Calculated properties

At the vdW-DF3-opt2 level, ordered Al0.5Ga1.5SSe2 (Cm, No. 8) (remark: doubtful: it includes the strain energy of another functional's geometry) shows an energy of mixing from Ga2SSe2 and Al2SSe2 in the I41md structure of 2.127 meV/atom.